lone Cr adatom at a square-microfaceted A step on Ir(111) by transition-state theory on PBEsol with r²SCAN+rVV10's prefactor (remark: the same calculation in r2SCAN+rVV10 missed its lab check on barriers) -> Γ_hop per path for step descent at 25 °C 29000 s⁻¹, Γ_hop per path for step descent at 100 °C 1.2e+06 s⁻¹, Γ_hop per path for step descent at 250 °C 7.9e+07 s⁻¹, Γ_hop per path for step descent at 400 °C 8.1e+08 s⁻¹
a single Al adatom at an A step (with a square microfacet), with Cu in every second site of its edge, of Al(111) by transition-state theory on r²SCAN+rVV10 (remark: this method missed its lab check on barriers; the added element's arrangement is assumed; the prefactor is assumed, and may be tenfold off; only a scale, as the barrier is under 3 kT) -> Γ_hop per path for step descent at 25 °C 3.2e+12 s⁻¹, Γ_hop per path for step descent at 100 °C 3.2e+12 s⁻¹, Γ_hop per path for step descent at 250 °C 3.2e+12 s⁻¹, Γ_hop per path for step descent at 400 °C 3.2e+12 s⁻¹